Calculated properties

compound	symmetry	case	functional	remark	result
BN	F-43m	Si on B's site, net spin 0 μB at charge +1 and 1 μB at charge 0	HSE06 hybrid DFT	one charge is never the lowest (negative U); depends on the cell's size; such energies were too low in their lab check	vertical electron photoionization energy of the defect in charge state 0 0.29 eV; vertical emission energy for radiative hole capture at charge state 0 5.50 eV
Ce-doped rocksalt ZnO with Ce on 2.08% of cation sites and charge-compensating cation vacancies on 2.08%	-	zero stress, one Zn₄₆CeO₄₈ special quasirandom structure (SQS)	DFT (PBEsol)	the same calculation in r2SCAN+rVV10 missed its lab check	energy above the wurtzite phase 193.4 meV per formula unit
PSG with a 1:8 P:Si atomic ratio (modeled as Si₃₂P₄O₇₄)	-	reaction P-O + HBr → P-Br + H-O of one molecule with one P-O bond, at a representative 1.55 Å P–O bond, attacked P coordinated by 4 O, leaving O by 1 P and 1 Si, P–O–Si angle 152°	r2SCAN on r2SCAN+rVV10 geometries	the same calculation in r2SCAN+rVV10 missed its lab check on reaction energies; the glass is a bond-switching model	ΔE_rxn (vs. free molecule + empty glass, negative = favourable) 1.55 eV
Si-H oxidation step for SiGeSn in aqueous PAA (peracetic acid) modeled with the Si(SiH₃)(SnH₃)(OH)-H cluster	-	3 extra explicit H2O, [etchant] = 1 M, multistep oxidation pathway	ωB97M-V/C-PCM//B3LYP-D4	this method missed its lab check	activation free energy at 25 °C (largest rise from the reactants or any earlier minimum) 109.2 kJ mol⁻¹; log10 of the per-bond transition state theory rate in s⁻¹ at 25 °C in 1 M etchant -6.3
gas-phase proton-transfer reaction MoO₂Cl₂ + CH₃SH → MoO₂(CH₃S)Cl + HCl	-	-	transition-state theory with Eckart tunneling on PBE0-D3(BJ)//ωB97X-D3(BJ)	the same calculation in ωB97M-V missed its lab check on rates	decadic logarithm of the reaction rate constant in cm³ per molecule per second at 100 °C in the high-pressure limit -20.6; decadic logarithm of the reaction rate constant in cm³ per molecule per second at 200 °C in the high-pressure limit -19.3; decadic logarithm of the reaction rate constant in cm³ per molecule per second at 300 °C in the high-pressure limit -18.4; decadic logarithm of the reaction rate constant in cm³ per molecule per second at 400 °C in the high-pressure limit -17.8
monoclinic hafnia	P2₁/c, #14	N_O center, threefold O site, defect charge +4, 1 unpaired e⁻, N moved off the site, effectively an interstitial beside the vacated site	HSE06 hybrid DFT	-	on-site force constant of N along the softest direction 6.9 eV/Å²; N self-force constant in the principal direction of intermediate stiffness 36.3 eV/Å²; largest eigenvalue of the on-site force-constant matrix of N 42.3 eV/Å²
single Re adatom on θ-TaN(0001) carrying a complete NH layer on the next N sites	-	adsorbed without reacting with the surface	DFT (PBEsol)	the same calculation in r2SCAN+rVV10 missed its lab check; rests on an intact structure that is metastable against reacting with the surface; an idealized termination	adsorption energy relative to the isolated gas-phase atom (positive = exothermic) 4.07 eV
cassiterite (tin dioxide)	-	Ni_Sn center, charge -2, spin 1, about D2h symmetry, nucleus: Sn with 6 O at 2.01 to 2.10 Å, 3.14 Å from the atom with the most spin, mean of 2 alike	DD-PBE0 on HSE06 geometries	the isotropic part lacks core polarization	a_iso(¹¹⁹Sn) 31.6 MHz; anisotropic ¹¹⁹Sn hyperfine coupling constant b (A∥ = a + 2b) 1.08 MHz